DFT results

Q: What does r2SCAN give for the (001) surface of Sc2TaNbGe2 [P-4m2] (14.7 Å film)?
A: The specific surface energy is 1.1 J/m^2.

Task: estimate the PET-OMat-S (machine-learned potential) result for the (1 0 0) face of SrPd2Au4 [I4/mmm] (film thickness 7.0 Å).
Answer: specific surface energy 0.8 J/m^2